DFT results

[hybrid DFT (HSE06)] 2H-MoSe2 [P63/mmc], I on Se's site (remark: not converged with the cell's size; this method missed its lab check on levels): PL FWHM (300 K, hole capture, initial charge 0) = 0.20 eV
[HSE06 ΔSCF] Si3N4 on (111)-oriented Si, N atom (bonded to 3 Si at 1.69 to 1.77 Å; 3.5 Å from the defect's centre; 0.7 Å into the amorphous Si3N4 from the interface) at an N vacancy (charge +1; 1.2 Å into the amorphous Si3N4 from the interface) in a stack (remark: atoms' shifts narrowly missed their lab check; one small model of the interface; atoms move off their sites): N 1s chemical shift relative to the same atom in the absence of the defect = 0.45 eV
[DFT-LDA] rutile TiO2 with 4 P for Ti and 1 Ti vacancy in 12 formula units, lowest arrangement found, stress-free, space group C2 (remark: not checked against measurements; the rutile cell is partly reconstructed): calculated bandgap energy = 2.6 eV
[HSE06//r2SCAN+rVV10] partially Br-exchanged AlN(10-10) (1.1 NH2 per nm² replaced by Br), originally with one NH2 on each top Al and one H on each top N, reaction NH2(surface) + 1/2 Br2(g) → Br(surface) + 1/2 N2(g) + H2(g), A = 0.93 nm² per surface cell (remark: not checked against measurements): average reaction energy from zero to this coverage = -0.39 eV
[HSE06 on r2SCAN geometries] amorphous InZnO_x (In/Zn = 1/5), O atom (bonded to 4 Zn; 3.02 Å from the defect) at two interstitial H from a split H2 (charge 0; as one H on metal and a hydroxyl; the metals nearest to either H are Zn at 1.7 Å, Zn at 1.7 Å, Zn at 2.3 Å, Zn at 2.4 Å and Zn at 2.6 Å) (remark: such values missed their lab check; a learned potential made the glass): ¹⁷O NMR quadrupolar coupling parameter C_Q = 2.96 MHz
[ωB97M-V/SMD//B3LYP-D4] first transition state in the aqueous cleavage of the Al-N bond of AlCl2(H2O)-NHAl(OH)2(H2O) (a cluster model of AlN) by H2O2 (keeping its O-O bond), 3 further explicit waters, etchant at 1 mol/L, a path on which the metal first binds the new group; at this point: Al-O forms and H transfer: Al(central)–N(leaving) Wiberg index = 0.49, IAO net charge q(Al) of the central atom = 1.19 e, IAO charge on the leaving N = -1.03 e, Al-O Wiberg bond order (forming bond) = 0.30
[transition-state theory on HSE06-D3(BJ)//r2SCAN+rVV10] bare rutile SnO2(110), etch step *OH + *OH → *O + H2O(g) (H2O forming from OH and a neighbouring OH; once the site has reacted with 2 HBr), 1.29 nm² cell (remark: not checked against measurements; sensitive to the slab's thickness; the initial surface may have a lower form; the products lie above the transition state): log10(k/s⁻¹) for barrier crossing at 25 °C = -24.6, log10(k/s⁻¹) for barrier crossing at 250 °C = -8.2, log10(k/s⁻¹) for barrier crossing at 600 °C = 0.5
[DFT (r2SCAN)] an extra H atom in amorphous Ru70Ta30, in one cell, at the highest saddle of the easiest endless path, with nearby atoms Ru 1.68, Ta 1.93, Ta 1.94 Å away (remark: a learned potential made the glass): H net atomic charge (Bader partitioning) = -0.42 e, approximate partial volume of H = 2.9 Å^3, maximum host-atom displacement d_max (found for tantalum) = 0.12 Å
[harmonic transition-state theory on optB88-vdW//rev-vdW-DF2] CH3C(CH2)NH2(ads) → CH3C(CH)NH2(ads) + H(ads) on Al/Cu-terminated θ-CuAl2(101) (remark: the same calculation in rev-vdW-DF2 missed its lab check on barriers): log10 of the forward rate constant in s⁻¹ at 200 °C = 1.7, log10 of the forward rate constant in s⁻¹ at 300 °C = 3.7, log10 of the forward rate constant in s⁻¹ at 400 °C = 5.2, log10 of the reverse rate constant in s⁻¹ at 300 °C, per site at unit coverages = 3.4, log10 γ at 300 °C, γ = reaction probability per gas-surface collision = -5.0
[ωB97M-V/C-PCM//B3LYP-D4] OH⁻ attack on the Ge-Ge bond of Ge(OH)-Ge in water, at a corner site of a ten-atom Ge cluster capped with H that models a Ge(111) surface, explicit solvation by 3 extra waters, 1 molar etchant, direct channel, not via an adduct (remark: this method missed its lab check; ωB97M-V's barriers for Ge and SiGe are far above those from measured etch rates): Gibbs energy of activation at 25 °C taken as the largest increase from the reactants or any preceding minimum = 80.5 kJ/mol, log10 of the pseudo-first-order Eyring rate constant per bond in s⁻¹ at 25 °C and 1 mol/L etchant = -1.3
[optB88-vdW//rev-vdW-DF2] the reaction CH3NC(CH3)NC* → CH2NC(CH3)NC* + H* on Co(0001) (remark: not checked against measurements): ΔE of reaction with adsorbates at infinite separation = 0.17 eV
[HSE06 ΔSCF on r2SCAN geometries] monoclinic HfO2 [P21/c], S on O's site next to Sc on Hf's site, charge -1, on the O site with 3 Hf at 2.04 to 2.14 Å, atom: Hf with 6 O at 2.10 to 2.20 Å and 1 S at 2.37 Å, 2.4 Å from the defect (remark: such values missed their lab check, which had only other elements; the frozen core may make Hf's shifts 10 to 20% too large): ΔE_B(Hf 4f) relative to the perfect crystal = -0.45 eV
[LAK ΔSCF on r2SCAN geometries] non-crystalline In–Ga–Zn oxide with [In]:[Ga]:[Zn] = 5:1:6, O atom (of a hydroxyl; neighbours In at 2.18 Å (which has 5 O), In at 2.22 Å (6 O), In at 2.55 Å (6 O); H at 0.971 Å; 0.97 Å from the defect) at interstitial H (charge +1; as a hydroxyl; nearest metals In at 2.6 Å, In at 2.7 Å, In at 2.7 Å, Zn at 2.9 Å and Ga at 2.9 Å) (remark: a learned potential made the glass; includes a lasting rearrangement of the glass; without the cell's charged background, about 0.2 eV higher per unit of positive charge): ΔBE(O 1s) relative to the O mean in the defect-free film = 1.99 eV
[DD-r2SCAN] A-type lanthanum oxide, carbon substituting for lanthanum (C_{La}), total spin moment of 1 μB in the 0 charge state and 0 μB in the -1 charge state, with a metastable structure in the 0 charge state (remark: it has rearranged away from the named sites; one charge is never the lowest (negative U); one vibration describes it poorly; the host also self-traps holes; such barriers missed their lab check, and real ones can be far lower): E_b (Marcus), hole capture, q = -1 = 0.17 eV
[DD-RSH-CAM] c-boron nitride, strontium substituting for boron (Sr_{B}) (remark: not converged with the cell's size; this method missed its lab check on levels): no-phonon line energy for electron trapping by the defect in charge state 0 = 4.16 eV, reorganization energy for electron capture by the q = 0 defect = 0.79 eV, average phonon energy for electron capture in charge state 0 = 95 meV, lower bound on the Huang–Rhys factor S for electron capture in charge state 0 = 8.3, classical energy barrier to non-radiative electron capture by the defect in charge state 0 = 3.57 eV, PL peak position for radiative electron capture by the 0 charge state = 3.37 eV
[r2SCAN+rVV10//rev-vdW-DF2] reaction MoH2Cp2* + H* → MoHCp2* + H2* on Mo/Si-terminated tetragonal MoSi2(110) (remark: the same calculation in rev-vdW-DF2 missed its lab check): activation energy relative to the separately adsorbed reactants = 0.34 eV